Simulation summary

MgMn6AlGa2As3 (space group P-6m2)
functional: DFT-LDA
remark: doubtful: it includes the strain energy of another functional's geometry
ΔH_mix relative to MgMn6Ga3As3 (P-6m2) and MgMn6Al3As3 (P-6m2): 1.292 meV/atom